{"compound": "Si(111) with one H on each top Si atom", "system": "etch step Cl2(g) → Cl (on a further Si) + Cl (on a further Si), with the surface's Si-Si and Si-Si parted (the first reaction of Cl2 near the Si-Si back bond of (*Si)SiCl3; once the site has reacted with 2 HCl), surface area of 1.15 nm² per cell", "method": "RPBE//r2SCAN+rVV10", "remark": "not checked against measurements", "adsorption energy before reaction (negative if bound) [eV]": 0.15, "reaction energy (from the separated reactants to the product) [eV]": -0.02}
{"compound": "decomposition of surface-bound CH₃CH(CH₃)CH₂CH(CH₃)CH₃ to surface-bound CH₃CH(CH₃)CH₂C(CH₃)CH₃ and hydrogen adatom on Ru(101̄5)", "method": "harmonic transition-state theory on rev-vdW-DF2", "remark": "this method missed its lab check on barriers", "log10 of the forward rate constant in s⁻¹ (200 °C)": 8.0, "log10 of the forward rate constant in s⁻¹ (300 °C)": 8.8, "log10 of the forward rate constant in s⁻¹ (400 °C)": 9.4, "log10 of the backward rate constant in s⁻¹ (300 °C, per site at unit coverages)": 6.5, "log10 of the reaction probability per collision from the gas (300 °C)": 0.0}
{"compound": "neutral Tc atom interacting with a neutral Rh atom in vacuum", "system": "pair energy minus the sum of the isolated-atom energies, lowest state found", "method": "scalar-relativistic r2SCAN", "remark": "not checked against measurements; r2SCAN's free Tc atom has a configuration that isn't the lowest in CCSD(T)", "interaction energy (1 Å apart) [eV]": 185.9, "interaction energy (1.1 Å apart) [eV]": 111.2, "interaction energy (1.2 Å apart) [eV]": 65.99, "interaction energy (1.3 Å apart) [eV]": 38.34, "interaction energy (1.4 Å apart) [eV]": 21.36, "interaction energy (1.5 Å apart) [eV]": 11.12}
{"compound": "triclinic ordered GeSe₀.₇₅S₀.₂₅", "space_group": "P1̄", "system": "As replacing Se (As(Se)), ordered alloy, Wyckoff site 2i with 3 Ge neighbors at an average distance of 2.57 Å, chemical potentials of the pure elements", "method": "r2SCAN+rVV10 with HSE06 band edges", "remark": "not checked against measurements", "formation energy with Fermi level in mid gap [eV]": 0.86, "most stable charge with Fermi level in mid gap [e]": -1}
{"compound": "rhombohedral Co1 O1", "space_group": "R3m", "method": "optB88-vdW//rev-vdW-DF2", "remark": "has imaginary modes; open d shells are described poorly without a U; only collinear orders in a small cell were searched", "net magnetic moment per formula unit [μB]": 0.00, "largest atomic moment [μB]": 2.18, "measured": "Co1 O1 (Fm-3m): ordered moment = 3.8 μB (for Co, bulk)"}
{"compound": "neutral Lu atom interacting with a neutral Pt atom in vacuum", "system": "head-on approach along the lowest potential curve found, at the stated c.m. energy", "method": "scalar-relativistic Hartree-Fock", "remark": "not checked against measurements", "distance of closest approach (at 300 eV) [Å]": 0.985, "distance of closest approach (at 1000 eV) [Å]": 0.760, "distance of closest approach (at 3000 eV) [Å]": 0.579}
{"compound": "N occupying the oxygen site in amorphous 2:2:1 In-Ga-Zn oxide", "system": "avg. of 4 sites, 1 In + 2 Ga around the substituted O position", "method": "HSE06 hybrid DFT", "remark": "a learned potential made the glass; not checked against measurements, and a related check on crystals missed", "transition level above valence band (+1/-1) [eV]": 1.55}
{"compound": "aqueous cleavage of the Sb-O bond of Sb(OH)2-OSb(OH)2 (a cluster model of the native oxide of a III-V compound of Sb) by F⁻", "system": "3 added explicit waters, c(etchant) = 1 mol/L, associative path instead of the lowest path located", "method": "r2SCAN-D4/SMD//B3LYP-D4", "remark": "this method missed its lab check; rough, as a constrained structure stands in for a saddle", "Gibbs energy barrier at 25 °C (largest rise from the reactants or any minimum reached first) [kJ/mol]": 49.4}
{"compound": "hexagonal Os", "space_group": "P6₃/mmc", "system": "substrate-free layer, 0.86 nm thick, parallel to the (0001) plane, 4 monolayers, 300 K, transport along [11̄00]", "method": "PBEsol on rescaled r2SCAN geometries", "remark": "not checked against measurements", "ballistic conductance per width (Fermi level shifted by -0.2 eV) [G₀/nm]": 17.7, "ballistic conductance per width (Fermi level shifted by -0.1 eV) [G₀/nm]": 16.5, "ballistic conductance per width (Fermi level shifted by +0.1 eV) [G₀/nm]": 16.4, "ballistic conductance per width (Fermi level shifted by +0.2 eV) [G₀/nm]": 17.5}
{"compound": "Si-terminated HfSi(210) (lattice constants b < c < a) with adsorbed CH₃CH₂CH", "method": "rev-vdW-DF2", "net Bader charge on the adsorbate [e]": -1.18, "work function change on adsorption (one adsorbate per 1.07 nm²) [eV]": -0.46, "highest harmonic wavenumber of the adsorbate [cm-1]": 3015}
{"compound": "dangling bond on a Ga atom back-bonded to two As and one O, near the interface between Al₂O₃ and GaAs(001) terminated by Ga", "system": "0.8 Å into the GaAs from interface 1, the upper cation-terminated (001) face of GaAs against Al2O3, total charge +1, reaction: Ga-H → bare Ga + H in a nearby bond", "method": "r2SCAN + transition-state theory with a kT/h prefactor", "remark": "one path at one site in one model; the bonds that change differ from those named; the products have a lower arrangement; not checked against measurements", "log10 of the zero-point-corrected reverse rate per second (at 125 °C)": 10.8, "log10 of the zero-point-corrected reverse rate per second (at 400 °C)": 11.9}
{"compound": "Σ9 (221)[11̄0] STGB in fcc Ir", "method": "r2SCAN meta-GGA", "remark": "not checked against measurements", "work of separation [J/m²]": 4.45}
{"compound": "cubic Hf1 N1", "space_group": "Fm3̄m", "system": "H randomly substituted for N, c = 12.0/100 per lattice site, or 24% relative to N sites only", "method": "DFT (PBEsol)", "typical distance from H to the nearest H [Å]": 3.18, "typical distance from H to the nearest N [Å]": 3.13, "typical distance from H to the nearest Hf [Å]": 2.21, "typical distance from N to the nearest N [Å]": 3.13, "typical distance from N to the nearest Hf [Å]": 2.21, "typical distance from Hf to the nearest Hf [Å]": 3.12}
{"compound": "β-Si₃N₄(0001) with 6.0 Si-H/nm² and 6.0 NH/nm²", "system": "reaction Si-H* + SiMe3(NMe2) → Si-NMe2* + SiHMe3 (SiMe3(NMe2) = (dimethylamino)trimethylsilane), A = 1.50 nm² per cell", "method": "ωB97M-V//r2SCAN+rVV10", "remark": "not checked against measurements", "reaction energy (from the separated reactants to the adsorbed products) [eV]": -0.74, "reaction energy (from the separated reactants to the separated products) [eV]": -0.24, "desorption energy of the gaseous product [eV]": 0.50}
{"compound": "amorphous Al2O3 with 7.2 OH per nm²", "system": "inhibitor layer of trimethoxy(phenyl)silane (bound by SiPh(OMe)3 + H* → SiC8H11O2* + CH4O), 1.11 nm² cell", "method": "HSE06-D3(BJ)//r2SCAN+rVV10", "remark": "r2SCAN+rVV10 missed its lab check on layers' densities and losses; one patch of a glass that a learned potential made; sensitive to the site; the slab has a lower form", "reaction energy per added molecule (from 0 to 0.9 per nm²) [eV]": -1.40, "reaction energy per added molecule (from 0.9 to 1.8 per nm²) [eV]": -1.15}
{"compound": "amorphous InGaZnO4 (cooled at 3 K/ps)", "system": "Ga atom (with a share of the trapped electrons; neighbours O at 1.87, 1.87 and 1.92 Å; nearest metal In at 2.61 Å; 1.47 Å from the defect) at an O vacancy (charge 0; the missing O was bonded to 1 In, 1 Ga and 1 Zn; nearest metals Ga at 1.5 Å, Zn at 1.8 Å, In at 1.8 Å, In at 3.4 Å and Zn at 3.4 Å)", "method": "r2SCAN meta-GGA", "remark": "a learned potential made the glass", "gain of s electrons in the atom's sphere (relative to the same atom without the defect)": 0.05}
{"compound": "AlN (wurtzite, P6_3mc)", "system": "(0001) film, 0% biaxial strain, lowest-barrier unconstrained switching path found, 48 f.u.", "method": "DFT (PBEsol)", "remark": "not checked against measurements", "switching barrier [meV per formula unit]": 93.6}
{"compound": "gas-phase reaction AuMe3(C2H4) → AuMe3 + C2H4", "method": "a collision-limit estimate on ωB97M-V//PBE0-D3(BJ)", "remark": "not checked against measurements", "log10 of an upper bound on the high-pressure rate constant in s⁻¹ (200 °C)": 10.5, "log10 of an upper bound on the high-pressure rate constant in s⁻¹ (300 °C)": 11.9, "log10 of an upper bound on the high-pressure rate constant in s⁻¹ (400 °C)": 12.9}
{"compound": "loss of one H atom from adsorbed AlH₃Br to the surface, forming AlH₂Br* and H*, on Al-terminated Al₃Ta(110)", "method": "harmonic transition-state theory on optB88-vdW//rev-vdW-DF2", "remark": "the same calculation in rev-vdW-DF2 missed its lab check on barriers", "log10 of the forward rate constant in s⁻¹ (200 °C)": 11.1, "log10 of the forward rate constant in s⁻¹ (300 °C)": 11.5, "log10 of the forward rate constant in s⁻¹ (400 °C)": 11.8, "log10 of the backward rate constant in s⁻¹ (300 °C, per site at unit coverages)": 12.5}
{"compound": "MgAg2Cd", "space_group": "Fm-3m", "system": "r2SCAN structure", "method": "HSE06 + Boltzmann transport with a constant mean free path", "remark": "not checked against measurements", "transverse orbital magnetoresistance Δρ/ρ (averaged over three axes, with field times mean free path at 100 T nm) [%]": 0.85, "transverse orbital magnetoresistance Δρ/ρ (averaged over three axes, with field times mean free path at 1000 T nm) [%]": 23, "longitudinal orbital magnetoresistance Δρ/ρ (averaged over three axes, with field times mean free path at 100 T nm) [%]": 0.31, "longitudinal orbital magnetoresistance Δρ/ρ (averaged over three axes, with field times mean free path at 1000 T nm) [%]": 11}
{"compound": "amorphous Ga-Zn oxide (Ga:Zn = 5:1)", "system": "Ga atom (bonded to 5 O; to 4 O without the defect; 2.56 Å from the defect) at interstitial H (charge -1; as a hydroxyl; nearest metals Ga at 2.6 Å, Zn at 2.7 Å, Ga at 3.1 Å, Ga at 3.2 Å and Ga at 3.3 Å)", "method": "HSE06 on r2SCAN geometries", "remark": "such values missed their lab check; a learned potential made the glass; metals trap two of the electrons, and in HSE06 such forms are almost never as stable as charge +1; includes a lasting rearrangement of the glass", "quadrupole coupling C_Q of ⁷¹Ga [MHz]": 9.4}
{"compound": "gas-phase ligand exchange SiCl4 + SiH2Cl2 → SiHCl3 + SiHCl3", "method": "PW6B95-D3(BJ)//ωB97X-D3(BJ)", "remark": "not checked against measurements", "reaction enthalpy at 298 K [kJ/mol]": -7.2}
{"compound": "the gas-phase reaction TiH(OMe)3 → Ti(OMe)3 + H", "method": "PBE0-D3(BJ)", "remark": "not checked against measurements", "bond dissociation enthalpy at 298 K [kJ/mol]": 239.1, "reaction entropy at 298 K and 1 bar [J/(mol K)]": 150}
{"compound": "pristine W(110)", "system": "reaction HfCp(NMe2)3 → C11H22HfN3* + H* (by C-H scission; HfCp(NMe2)3 = (cyclopentadienyl)tris(dimethylamido)hafnium) at a full inhibitor layer of ethanol (bound by EtOH → C2H5O* + ½ H2; 6.7 per nm²), A = 1.48 nm² per cell", "method": "r2SCAN+rVV10", "remark": "an unconfirmed saddle", "reacting C-H distance at the transition state [Å]": 1.87, "reacting H-W distance at the transition state [Å]": 1.96, "reacting C-W distance at the transition state [Å]": 3.60}
{"compound": "anatase TiO2 with 1 Sr for Ti and 2 interstitial H in 16 formula units", "system": "lowest arrangement found, stress-free, space group C2", "method": "r2SCAN+rVV10", "remark": "not checked against measurements", "effective coordination number of Sr": 6, "largest displacement of Sr from its ideal site [Å]": 0.01, "largest displacement of O from its ideal site [Å]": 0.87, "mean bond length of H [Å]": 0.970, "shortest bond of H [Å]": 0.970, "effective coordination number of H": 1}
{"compound": "L12 Al₃Sc", "system": "S replacing Sc (S(Sc))", "method": "DFT (PBEsol)", "remark": "not checked against measurements", "change in formation energy at a hydrostatic volume change of -1.5% [meV]": 51, "change in formation energy at a hydrostatic volume change of +1.5% [meV]": -54, "change in formation energy at -2% biaxial strain in the (001) plane in the most favourable orientation [meV]": 8, "change in formation energy at +2% biaxial strain in the (001) plane in the most favourable orientation [meV]": -249, "change in formation energy at -1% strain under uniaxial stress along [100] in the most favourable orientation [meV]": -35, "change in formation energy at +1% strain under uniaxial stress along [100] in the most favourable orientation [meV]": -53}
{"compound": "gas-phase reaction HfCp2Cl2 + SiH(NH2)3 → HfHCpCl2 + Si(NH2)3(cyclo[CHCHCHCHCH])", "system": "second reactant: a molecular model of a hydride on nitride; surface modeled: silicon nitride", "method": "transition-state theory with Eckart tunneling on ωB97M-V//ωB97X-D3(BJ)", "remark": "not checked against measurements", "log10 of the reaction probability per collision (100 °C, high-pressure limit)": -30.5, "log10 of the reaction probability per collision (200 °C, high-pressure limit)": -25.5, "log10 of the reaction probability per collision (300 °C, high-pressure limit)": -22.2, "log10 of the reaction probability per collision (400 °C, high-pressure limit)": -19.8}
{"compound": "Ge(001)-(2×1):Cl", "system": "neutral Sn atom on Ge's site, A = 1.28 nm² per surface cell", "method": "rev-vdW-DF2//r2SCAN+rVV10", "remark": "r2SCAN+rVV10 missed its lab check", "segregation energy from the ninth atomic layer to the top atomic layer (negative if favourable) [eV]": -0.25, "segregation energy from the ninth atomic layer to the second atomic layer (negative if favourable) [eV]": -0.03, "segregation energy from the ninth atomic layer to the third atomic layer (between the dimer rows) (negative if favourable) [eV]": -0.14, "segregation energy from the ninth atomic layer to the third atomic layer (under a dimer row) (negative if favourable) [eV]": 0.03, "segregation energy from the ninth atomic layer to the fourth atomic layer (between the dimer rows) (negative if favourable) [eV]": -0.10, "segregation energy from the ninth atomic layer to the fourth atomic layer (under a dimer row) (negative if favourable) [eV]": 0.07}
{"compound": "3C-SiC (space group F-43m) doped with 1.5×10²¹ cm⁻³ Bi occupying 3.12% of the C sites", "system": "periodically doped with neutral impurities, r2SCAN cell parameters from before doping, excluding SOC", "method": "TASK on r2SCAN geometries", "remark": "not checked against measurements", "spectral weight kept by the unfolded band (at the Fermi surface) [%]": 66, "share of the band on Bi (at the Fermi surface) [%]": 6.0, "share of the band on the replaced atom before doping (at the Fermi surface) [%]": 0.9}
{"compound": "InI3 adsorbed on bare Cu(111)", "system": "coverage 1.14 per nm², reacted: split into In (on Cu) and 3 × I (on Cu), 3 I-In bonds opened", "method": "vdW-DF2", "remark": "the same calculation in r2SCAN+rVV10 missed its lab check; counts from the monomer, though the vapour can be largely dimers; other products may be lower", "reactive adsorption energy from the gas (negative if exothermic) [eV]": -2.52}
{"compound": "rutile TiO₂ with 2 Ti replaced by Al and 1 oxygen vacancy in a supercell of 16 formula units", "system": "lowest arrangement found, (110) film at 0% biaxial strain, space group Fmm2, the ideal rutile cell's axes a ≤ b", "method": "DFT-LDA", "remark": "the same calculation in r2SCAN+rVV10 missed its lab check; functionals disagree on whether it's polar; for one orientation of the dopants; the cell is polar, so this may be a frozen ferroelectric's response; r2SCAN+rVV10 missed a lab check of how strain shifts anatase's soft mode; undoped rutile TiO2 comes out much too soft", "soft-mode frequency along a [cm-1]": 84, "soft-mode frequency along b [cm-1]": 84, "soft-mode frequency along c [cm-1]": 56, "soft-mode share of the ionic permittivity along a": 0.38, "soft-mode share of the ionic permittivity along b": 0.38, "soft-mode share of the ionic permittivity along c": 0.71}
{"compound": "gas-phase dissociation GaEt3 → GaEt2 + C2H5", "method": "B2GP-PLYP-D3(BJ)//ωB97X-D3(BJ)", "remark": "not checked against measurements", "bond dissociation energy at 0 K [eV]": 2.96}